Formula; Space group; Case; Theory; Remark; Result
IrNiSr; Imma, No. 74; -; PET-OMat-S (machine-learned potential); -; "shear modulus (Hill average) 52.32 GPa; Young's modulus (Hill average) 135.7 GPa; Poisson's ratio (Hill average) 0.297; longitudinal speed of sound in a polycrystal 4.194 km/s; transverse speed of sound in a polycrystal 2.255 km/s; elastic Debye temperature 284.9 K"
H2LaLuO2S2; Pm, No. 6; -; HSE06; -; formation energy -2.18 eV/atom
Cl5HSi2; P21/c, No. 14; at 0.5 GPa; rVV10; without LO-TO splitting; highest zone-center phonon frequency 2216 cm-1
Cd2Pd3Sc; P4/mmm, No. 123; -; BEEF-vdW; -; volume 18.2 Å³/atom
Al3As3Ga5N5; Pm, No. 6; -; PBEsol; -; formation energy -0.06 eV/atom
C3Ge4Si6Sn; Cm, No. 8; -; LDA; -; volume 15.8 Å³/atom
TeZn; P42/mnm, No. 136; +3% [110]/[001] shear strain; PBEsol; -; "median energy of the optical transitions 4.214 eV; energy relative to the unstrained cell 1.498 meV/atom; shear stress 0.556 GPa"
TiAl5TaFe2; Cm; -; r²SCAN; -; volume 14.7 Å³/atom